First-principles data

Task: estimate the PBEsol result for the band of the N-C stretch of CH2 bonded to C and N (mixed with the C-C stretch of CH3 bonded to C; wag of NH2 bonded to Hf and Si; the lower in wavenumber of 2 such; one mode per cell) at the reacting site after the step N-H* + Hf(NEtMe)4 → N-Hf(NEtMe)3* + HNEtMe on dimerized Si(100)-(2×1) slab with one Si–NH2 and one Si–H bond per dimer (all Si–NH2 on the same side of the row) (in-plane cell area of 1.2 nm²) (remark: not checked against measurements; the product may have lower forms).
Answer: integrated IR absorption intensity per cell, polarised along the surface normal 10 km/mol

Q: What does r2SCAN+rVV10 give for the band of the bend of CH bonded to two C and Hf (the 4th highest in wavenumber of 4 such; 4 modes per cell) at the reacting site after the step O-H* + Hf(MeCp)2Me(OMe) → O-Hf(MeCp)2Me* + MeOH on (101)-oriented alpha-cristobalite SiO2 with 4.9 Q3 Si-OH surface sites per nm² (in-plane cell area of 1.6 nm²) (remark: not checked against measurements; the product may have lower forms)?
A: The integrated IR absorption intensity per cell, polarised along the surface normal is 30 km/mol.

Task: estimate the PBEsol result for the band of the antisymmetric C-H stretch of CH3 bonded to O (2 modes per cell) at the reacting site before the step OMe* → H2C=O* + H* (earlier: OMe is adsorbed alone) on bare (110)-oriented Mo (in-plane cell area of 1.1 nm²) (remark: not checked against measurements).
Answer: integrated IR absorption intensity per cell, polarised along the surface normal 0.0 km/mol

Task: estimate the r2SCAN+rVV10 result for the band of the bend of OH bonded to two Hf (the higher in wavenumber of 2 such; one mode per cell) at the reacting site before the step O-MoF5* + H2O → O-MoF4(OH)* + HF (earlier: MoF6 binds at O-H and loses F as HF) on hydroxylated monoclinic HfO2(-111), with 2.3 terminal OH and 2.3 bridging OH per nm² (1.3 nm² cell) (remark: not checked against measurements; other bonds also changed, which the equation doesn't show).
Answer: integrated IR absorption intensity per cell, polarised along the surface normal 10 km/mol

Task: estimate the PBEsol result for the band of the umbrella of CH3 bonded to N (4 modes per cell) at the reacting site after the step Hf(NEtMe)4 → Hf(NEtMe)3* + NEtMe* on bare Ge(100), with buckled dimers (p(2×2)) (1.3 nm² cell) (remark: not checked against measurements; another conformer than in r2SCAN+rVV10; the product may have lower forms; rough, from few k-points).
Answer: IR intensity per cell summed over both in-plane directions 160 km/mol

Task: estimate the rev-vdW-DF2 result for the band of the in-plane vibration of H bonded to three Ir (the lower in wavenumber of 2 such; one mode per cell) at the reacting site after the step Ru(EtCp)2 → C14H17Ru* + H* (Ru(EtCp)2 dissociates at a C-H bond of an ethyl's CH3) on bare (111)-oriented Ir (in-plane cell area of 1.0 nm²) (remark: not checked against measurements; the product may have lower forms).
Answer: integrated IR absorption intensity per cell, polarised along the surface normal 0.0 km/mol

Task: estimate the PBEsol result for the band of the Ga-O stretch of O bonded to two Ga and two Zn (one mode per cell) at the reacting site before the step O-H* + O-ZnEt* → (O)2Zn* + C2H6 (earlier: ZnEt2 binds at O-H and loses Et as C2H6) on a-InGaZnO4 with 6.9 surface OH sites per nm² (in-plane cell area of 1.2 nm²) (remark: not checked against measurements; one small patch, and a learned potential made the glass; less sure, as it couples to atoms that were held).
Answer: integrated IR absorption intensity per cell, polarised along the surface normal 6.2 km/mol

Q: What does PBEsol give for the band of the bend of NH bonded to three Al (the 2nd highest in wavenumber of 3 such; one mode per cell) at the reacting site after the step N-H* + N-Hf(NH2)3* → (N)2Hf(NH2)2* + NH3 (earlier: HfCl4 binds at N-H and loses Cl as HCl, then NH3 replaces the grafted group's Cl with NH2, releasing HCl (three times)) on (NH2 + H)/AlN(10-10) at full coverage (one NH2 atop each surface Al, one H atop each surface N) (in-plane cell area of 0.9 nm²) (remark: not checked against measurements; the product may have lower forms; rough, from few k-points)?
A: The IR intensity per cell summed over both in-plane directions is 300 km/mol.

Q: What does r2SCAN+rVV10 give for the band of the rock of CH2 bonded to C and Zn (mixed with the rock of CH3 bonded to C; one mode per cell) at the reacting site after the step ZnEt2 → ZnEt* + Et* on Ru(0001), with a quarter layer of O in hcp hollows (2×2) (in-plane cell area of 1.0 nm²) (remark: not checked against measurements; the product may have lower forms)?
A: The integrated IR absorption intensity per cell, polarised along the surface normal is 0.0 km/mol.

Q: What does PBEsol give for the band of the twist of SiH2 bonded to two Si (mixed with the wag of SiH2 bonded to two Si; one mode per cell) at the reacting site after the step Si2H6(g) → Si2H5* + H* (at the two atoms of one dimer (bare Si and bare Si)) on clean Si0.75Ge0.25(001)-2×1 (2.4 nm² cell) (remark: not checked against measurements; the product may have lower forms)?
A: The integrated IR absorption intensity per cell, polarised along the surface normal is 0.1 km/mol.

Q: What does PBEsol give for the band of the antisymmetric Mo-O stretch of O bonded to Mo and W (mixed with the W-O stretch of O bonded to Mo and W; one mode per cell) at the reacting site after the step MoO2Cl2 → MoO2Cl* + Cl* on WO3(001) (monoclinic, clean surface) (in-plane cell area of 1.1 nm²) (remark: not checked against measurements; the product may have lower forms; less sure, as it couples to atoms that were held)?
A: The integrated IR absorption intensity per cell, polarised along the surface normal is 92 km/mol.

Q: What does PBEsol give for the band of the antisymmetric Hf-O stretch of OH bonded to Hf (mixed with the bend of OH bonded to Hf; the higher in wavenumber of 2 such; one mode per cell) at the reacting site before the step O-H* + O-Hf(OH)3* → (O)2Hf(OH)2* + H2O (earlier: HfCl4 binds at O-H and loses Cl as HCl, then H2O replaces the grafted group's Cl with OH, releasing HCl (three times)) on hydroxylated (0001) surface of α-Al2O3 at a bridging OH coverage of 15.3 nm⁻² (in-plane cell area of 1.4 nm²) (remark: not checked against measurements; rough, from few k-points)?
A: The IR intensity per cell summed over both in-plane directions is 73 km/mol.

Q: What does PBEsol give for the band of the antisymmetric N-H stretch of NH2 bonded to Hf (the lower in wavenumber of 2 such; one mode per cell) at the reacting site after the step N-HfCl2(NH2)* + NH3 → N-HfCl(NH2)2* + HCl (earlier: HfCl4 binds at N-H and loses Cl as HCl, then NH3 replaces the grafted group's Cl with NH2, releasing HCl) on β-Si3N4(0001) with 6.0 NH2 and 6.0 NH per nm² (1.5 nm² cell) (remark: not checked against measurements; the product may have lower forms)?
A: The integrated IR absorption intensity per cell, polarised along the surface normal is 0.0 km/mol.

Task: estimate the PBEsol result for the band of the rock of NH2 bonded to Ga (4 modes per cell) at the reacting site before the step N-H* + HfCl4 → N-HfCl3* + HCl on (NH2 + H)/GaN(10-10) at full coverage (one NH2 atop each surface Ga, one H atop each surface N) (in-plane cell area of 1.0 nm²) (remark: not checked against measurements; rough, from few k-points).
Answer: IR intensity per cell summed over both in-plane directions 280 km/mol

Q: What does rev-vdW-DF2 give for the band of the Rh-Si stretch of Si bonded to three C and Rh (mixed with the skeletal bend at Si bonded to three C and Rh; one mode per cell) at the reacting site after the step SiMe3(NMe2) → SiMe3* + NMe2* on bare (111)-oriented Rh (in-plane cell area of 1.0 nm²) (remark: not checked against measurements; the product may have lower forms)?
A: The integrated IR absorption intensity per cell, polarised along the surface normal is 5.6 km/mol.

Task: estimate the r2SCAN+rVV10 result for the band of the symmetric Mo-Cl stretch of Cl bonded to Mo (one mode per cell) at the reacting site after the step MoO2Cl2 → MoOCl2* + O* on bare Pt(111) (1.1 nm² cell) (remark: not checked against measurements; the product may have lower forms).
Answer: integrated IR absorption intensity per cell, polarised along the surface normal 21 km/mol

Q: What does rev-vdW-DF2 give for the band of the bend of SiH bonded to three Ge (2 modes per cell) at the reacting site after the step Si-H* + Hf(NMe2)4 → Si-Hf(NMe2)3* + HNMe2 on H/Si0.5Ge0.5(100)-(2×1) with two H per dimer (one on each atom) (in-plane cell area of 1.2 nm²) (remark: not checked against measurements; one random arrangement of the alloy; the product may have lower forms)?
A: The integrated IR absorption intensity per cell, polarised along the surface normal is 0.4 km/mol.